When gaseous Ru(chd)(CO) (name: carbonyl(1,3-cyclohexadiene)ruthenium) is calculated with G0W0@ωB97X-D3(BJ)//ωB97X-D3(BJ) (remark: not checked against measurements), the binding energy of occupied level 19, counted from the highest, with levels of like energy grouped is 23.8 eV, the binding energy of occupied level 20, counted from the highest, with levels of like energy grouped is 26.1 eV and the binding energy of occupied level 21, counted from the highest, with levels of like energy grouped is 33.3 eV.
When gaseous Co(NH2)(chd) (name: amido(1,3-cyclohexadiene)cobalt) is calculated with G0W0@ωB97X-D3(BJ)//ωB97X-D3(BJ) (remark: not checked against measurements; a ground state's spin is unsure), the binding energy of occupied level 19, counted from the highest, with levels of like energy grouped is 12.9 eV, the binding energy of occupied level 20, counted from the highest, with levels of like energy grouped is 12.9 eV, the binding energy of occupied level 21, counted from the highest, with levels of like energy grouped is 12.9 eV, the binding energy of occupied level 22, counted from the highest, with levels of like energy grouped is 14.1 eV, the binding energy of occupied level 23, counted from the highest, with levels of like energy grouped is 14.1 eV and the binding energy of occupied level 24, counted from the highest, with levels of like energy grouped is 14.5 eV.
When gaseous Ni(CO)3(SMe2) (name: tricarbonyl(dimethyl sulfide)nickel) is calculated with G0W0@ωB97X-D3(BJ)//ωB97X-D3(BJ) (remark: not checked against measurements), the binding energy of occupied level 19, counted from the highest, with levels of like energy grouped is 23.4 eV, the binding energy of occupied level 20, counted from the highest, with levels of like energy grouped is 25.7 eV and the binding energy of occupied level 21, counted from the highest, with levels of like energy grouped is 34.5 eV.
We ran G0W0@ωB97X-D3(BJ)//ωB97X-D3(BJ) on gaseous RuCp(allyl)(CO) (name: (allyl)(carbonyl)(cyclopentadienyl)ruthenium) (remark: not checked against measurements) and found that its binding energy of occupied level 19, counted from the highest, with levels of like energy grouped is 22.9 eV, its binding energy of occupied level 20, counted from the highest, with levels of like energy grouped is 24.8 eV, its binding energy of occupied level 21, counted from the highest, with levels of like energy grouped is 27.2 eV and its binding energy of occupied level 22, counted from the highest, with levels of like energy grouped is 33.6 eV.
When gaseous Fe(acac)2 (name: bis(acetylacetonato)iron) is calculated with G0W0@ωB97X-D3(BJ)//ωB97X-D3(BJ) (remark: not checked against measurements), the binding energy of occupied level 19, counted from the highest, with levels of like energy grouped is 13.7 eV, the binding energy of occupied level 20, counted from the highest, with levels of like energy grouped is 13.9 eV, the binding energy of occupied level 21, counted from the highest, with levels of like energy grouped is 14.1 eV, the binding energy of occupied level 22, counted from the highest, with levels of like energy grouped is 14.1 eV, the binding energy of occupied level 23, counted from the highest, with levels of like energy grouped is 14.2 eV and the binding energy of occupied level 24, counted from the highest, with levels of like energy grouped is 14.3 eV.
When gaseous Ni(OH)(iPr-amd) (name: (N,N'-diisopropylacetamidinato)(hydroxo)nickel) is calculated with G0W0@ωB97X-D3(BJ)//ωB97X-D3(BJ) (remark: not checked against measurements), the binding energy of occupied level 19, counted from the highest, with levels of like energy grouped is 12.4 eV, the binding energy of occupied level 20, counted from the highest, with levels of like energy grouped is 12.4 eV, the binding energy of occupied level 21, counted from the highest, with levels of like energy grouped is 12.5 eV, the binding energy of occupied level 22, counted from the highest, with levels of like energy grouped is 12.6 eV, the binding energy of occupied level 23, counted from the highest, with levels of like energy grouped is 12.7 eV and the binding energy of occupied level 24, counted from the highest, with levels of like energy grouped is 12.9 eV.
We ran G0W0@ωB97X-D3(BJ)//ωB97X-D3(BJ) on gaseous Hf(EtCp)(NMe2) (name: (dimethylamido)(ethylcyclopentadienyl)hafnium) (remark: not checked against measurements; spin-contaminated) and found that its binding energy of occupied level 19, counted from the highest, with levels of like energy grouped is 20.4 eV, its binding energy of occupied level 20, counted from the highest, with levels of like energy grouped is 22.4 eV, its binding energy of occupied level 21, counted from the highest, with levels of like energy grouped is 24.7 eV, its binding energy of occupied level 22, counted from the highest, with levels of like energy grouped is 26.7 eV and its binding energy of occupied level 23, counted from the highest, with levels of like energy grouped is 26.9 eV.
When gaseous SiCpCl2 (name: dichloro(cyclopentadienyl)silicon) is calculated with G0W0@ωB97X-D3(BJ)//ωB97X-D3(BJ) (remark: not checked against measurements), the binding energy of occupied level 19, counted from the highest, with levels of like energy grouped is 18.2 eV, the binding energy of occupied level 20, counted from the highest, with levels of like energy grouped is 18.6 eV, the binding energy of occupied level 21, counted from the highest, with levels of like energy grouped is 22.7 eV, the binding energy of occupied level 22, counted from the highest, with levels of like energy grouped is 22.9 eV, the binding energy of occupied level 23, counted from the highest, with levels of like energy grouped is 25.1 eV and the binding energy of occupied level 24, counted from the highest, with levels of like energy grouped is 25.8 eV.
When gaseous AlCl2(NMe3) (name: dichloro(trimethylamine)aluminium) is calculated with G0W0@ωB97X-D3(BJ)//ωB97X-D3(BJ) (remark: not checked against measurements), the binding energy of occupied level 19, counted from the highest, with levels of like energy grouped is 30.3 eV.
When gaseous TaF4(NiPr2) (name: (diisopropylamido)tetrafluorotantalum) is calculated with G0W0@ωB97X-D3(BJ)//ωB97X-D3(BJ) (remark: not checked against measurements), the binding energy of occupied level 19, counted from the highest, with levels of like energy grouped is 16.7 eV, the binding energy of occupied level 20, counted from the highest, with levels of like energy grouped is 17.4 eV, the binding energy of occupied level 21, counted from the highest, with levels of like energy grouped is 19.0 eV, the binding energy of occupied level 22, counted from the highest, with levels of like energy grouped is 20.7 eV, the binding energy of occupied level 23, counted from the highest, with levels of like energy grouped is 23.0 eV and the binding energy of occupied level 24, counted from the highest, with levels of like energy grouped is 23.9 eV.
When gaseous Mo(NtBu)2(OH)2 (name: bis(tert-butylimido)dihydroxomolybdenum) is calculated with G0W0@ωB97X-D3(BJ)//ωB97X-D3(BJ) (remark: not checked against measurements), the binding energy of occupied level 19, counted from the highest, with levels of like energy grouped is 22.8 eV, the binding energy of occupied level 20, counted from the highest, with levels of like energy grouped is 26.7 eV and the binding energy of occupied level 21, counted from the highest, with levels of like energy grouped is 29.7 eV.
We ran G0W0@ωB97X-D3(BJ)//ωB97X-D3(BJ) on gaseous MoCp2Me (name: bis(cyclopentadienyl)(methyl)molybdenum) (remark: not checked against measurements) and found that its binding energy of occupied level 19, counted from the highest, with levels of like energy grouped is 20.5 eV, its binding energy of occupied level 20, counted from the highest, with levels of like energy grouped is 22.5 eV and its binding energy of occupied level 21, counted from the highest, with levels of like energy grouped is 26.9 eV.
We ran G0W0@ωB97X-D3(BJ)//ωB97X-D3(BJ) on gaseous RuH(iPr-amd)(CO)2 (name: dicarbonyl(N,N'-diisopropylacetamidinato)hydridoruthenium) (remark: not checked against measurements) and found that its binding energy of occupied level 19, counted from the highest, with levels of like energy grouped is 15.6 eV, its binding energy of occupied level 20, counted from the highest, with levels of like energy grouped is 16.2 eV, its binding energy of occupied level 21, counted from the highest, with levels of like energy grouped is 16.8 eV, its binding energy of occupied level 22, counted from the highest, with levels of like energy grouped is 17.4 eV, its binding energy of occupied level 23, counted from the highest, with levels of like energy grouped is 18.5 eV and its binding energy of occupied level 24, counted from the highest, with levels of like energy grouped is 18.7 eV.
We ran G0W0@ωB97X-D3(BJ)//ωB97X-D3(BJ) on gaseous La(iPr-fmd)2 (name: bis(N,N'-diisopropylformamidinato)lanthanum) (remark: not checked against measurements) and found that its binding energy of occupied level 19, counted from the highest, with levels of like energy grouped is 18.2 eV, its binding energy of occupied level 20, counted from the highest, with levels of like energy grouped is 18.7 eV, its binding energy of occupied level 21, counted from the highest, with levels of like energy grouped is 19.9 eV, its binding energy of occupied level 22, counted from the highest, with levels of like energy grouped is 22.3 eV, its binding energy of occupied level 23, counted from the highest, with levels of like energy grouped is 23.5 eV and its binding energy of occupied level 24, counted from the highest, with levels of like energy grouped is 24.1 eV.
When gaseous NiOF (name: fluorooxonickel) is calculated with G0W0@ωB97X-D3(BJ)//ωB97X-D3(BJ) (remark: not checked against measurements), the binding energy of occupied level 19, counted from the highest, with levels of like energy grouped is 35.0 eV.
When gaseous B(NMe2)2 (name: bis(dimethylamido)boron) is calculated with G0W0@ωB97X-D3(BJ)//ωB97X-D3(BJ) (remark: not checked against measurements), the binding energy of occupied level 19, counted from the highest, with levels of like energy grouped is 28.2 eV.